formula	space group	system	method	remark	result
Ca2Zr3C2O3	R-3m	-	r²SCAN	-	volume 13 Å³ per atom
HfNb3O6	R-3	temperature: 300	Boltzmann equation in PET-MAD, on a structure that the potential relaxed and DFT didn't	-	κC/(κP + κC) at 300 K (phonon BTE, ML potential) 2.55 %; relative contribution of four-phonon processes to the scattering of heat-carrying modes at 300 K, from the Boltzmann transport equation with a machine-learned potential 4.6 %; MLIP-BTE mean free path Λ50 at 50% thermal conductivity accumulation at 300 K 100.0 nm; BTE-calculated a-axis lattice thermal conductivity κL at T = 300 K using a machine learning potential (MLP) 7.94 W/mK; lattice thermal conductivity along the b axis at 300 K from the Boltzmann transport equation with a machine-learning potential 7.94 W/mK; lattice thermal conductivity along the c axis at 300 K (BTE, MLIP) 10.17 W/mK
Sc3MgRu4	Im-3m	-	r²SCAN	the magnetic order is undecided	net magnetic moment μ 0.1 μ_B/atom
Cs2BiVO6	P2_1/m	-	r²SCAN	-	enthalpy of formation -1.9 eV per atom